{"compound": "Na4AlGaF10", "space_group": "C2/m", "method": "r²SCAN", "energy of mixing from Na2AlF5 and Na2GaF5 in the Immm structure [meV/atom]": 0.058}